First-principles data

When Co5Si (Cmmm) is calculated with r²SCAN (remark: metallic, and in good metals electrons carry most of the heat), the B/G is 2.44, the longitudinal speed of sound is 5.86 km s⁻¹, the shear wave velocity is 3.02 km s⁻¹, the average elastic wave velocity vm is 3.38 km s⁻¹, the Debye characteristic temperature is 454 K and the minimum phonon thermal conductivity is 1.3 W/mK.
When CrIrBe4 (F-43m, no. 216) is calculated with r²SCAN, the CIE 1976 lightness is 75, the CIE 1976 a* coordinate is -3, the CIELAB b* (+ yellow, − blue) is 3 and the metric chroma C*ab is 4.